| Compound | Symmetry | Case | Theory | Remark | Result |
|---|---|---|---|---|---|
| Ba$_3$Ti$_2$PbO$_9$ | Cmmm | - | MACE-MPA-0 (machine-learned potential) | without LO-TO splitting | maximum zone-center phonon frequency (no LO-TO splitting) 687 1/cm |
| HfPtSi$_2$ | Pmmm | - | PET-MAD-S 1.6 (machine-learned potential) | doubtful; without LO-TO splitting | maximum zone-center phonon frequency (no LO-TO splitting) 308 1/cm |
| LuAlO3 | I4/mcm | - | PW91 | doubtful: it includes the strain energy of another functional's geometry | heat of formation -3.32 eV atom⁻¹ |
| Cd$_2$BiAsSe$_6$ | P31m | cell parameters taken from Cd$_2$BiAsTe$_6$ | DFT-LDA | - | DOS within ~0.2 eV of E$_F$ 1.025 states/eV per atom |